Computed values

- In4Ga2PAs5 (C2), V_In× defect (next to 4 As), 36-site supercell: r2SCAN+rVV10 computed maximum gap around the Fermi energy 0.384 eV, computed energy of the lowest unoccupied state relative to the highest occupied state 0.000 eV
- Ga6N5P (R3), V_N× defect (site 3 of 3), 24-site supercell: PBEsol+D3(BJ) (remark: doubtful: the moment doesn't fit the electron count, so bands are partly filled on this k-mesh) computed maximum gap around the Fermi energy 1.108 eV, computed energy of the lowest unoccupied state relative to the highest occupied state 0.000 eV
- AgCu2PSe4 (I-42m), Mn_Cu defect, substituted fraction x = 1/8: DFT-HSE06 (remark: doubtful: the moment doesn't fit the electron count, so bands are partly filled on this k-mesh) computed maximum gap around the Fermi energy 0.984 eV, computed energy of the lowest unoccupied state relative to the highest occupied state 0.000 eV, total spin magnetic moment of the cell 4.25 μ_B, largest atomic spin magnetic moment 4.356 μ_B
- zinc selenide (P42/mnm), Sb_Se defect, substituted fraction x = 1/16: DFT-r2SCAN computed maximum gap around the Fermi energy 1.475 eV, computed energy of the lowest unoccupied state relative to the highest occupied state 0.000 eV [measured: undoped ZnSe (F-43m): band gap = 2.8 eV (0 K)]